Calculated properties

r2SCAN+U gives NiTi11O24 (Pmmm) a mass per unit volume of 4.34 g/cm³ and an energy relative to the most stable decomposition products of 44 meV per atom.
DFT-r2SCAN predicts that LuY4Co4Al3 (Pmc21) has a highest magnetic moment on any atom of 1.43 μB and an energy advantage of parallel spin alignment over the best alternative arrangement of -57.9 meV per magnetic atom.
DFT-HSE06 gives MgGaAlSnN4 (I-4) a calculated smallest direct gap of 2.90 eV.
DFT-r2SCAN predicts that SnV(BO3)2 (R-3) has a formation energy of -2.33 eV/atom.
r2SCAN+rVV10 gives Be2GaAlSbAsTe2 (R3m) a volume of 24.1 Å^3/atom.
DFT-HSE06 predicts that ZnGa4SnSi3O15 (P2_1/m) has a volume of 12.4 Å^3/atom.
HSE06, as a correction to r2SCAN gives the CuAlF6(01-12) surface (R-3) a HSE06 ionization potential of 13.46 eV and an E_vac − EC (HSE06) of 9.64 eV.
DFT-r2SCAN gives AgBTe2 (I-42d) a calculated bandgap of 1.49 eV.
RPBE predicts that the K2MgAu9(110) surface (Pmmm) (remark: on the KAu side of (110), next to Au and K, at a higher saddle than the lowest, with the bond at 1.45 Å) has a DFT-RPBE transition state energy for dissociative chemisorption of O2 of -0.63 eV.
r2SCAN+rVV10 predicts that the RhBiSb(010) surface (P2_1/c) has a specific surface energy of 1.14 J/m2.
DFT-PBEsol predicts that MnSi2 (I4/mmm) has a magnetic moment per atom of 0.00 μB/atom.
revTPSS predicts that Sc2NbAlC2 (P63/mmc) has a mass per unit volume of 4.37 g/cm³ and a total DOS at the Fermi energy of 0.42 per eV per atom.
DFT-r2SCAN predicts that the FeNiGa6(111) surface (Pmn2_1) has an adsorption energy of intact H2 (r²SCAN) of -0.82 eV.
DFT-r2SCAN gives GeMo2O6 (Pbcn) a calculated bandgap of 0.14 eV.
DFT-r2SCAN gives TaW2Mo2 (R-3m) a magnetic moment per atom of 0.00 μB/atom.
DFT-r2SCAN gives NbNiB (Cmcm) a formation energy of -0.59 eV/atom.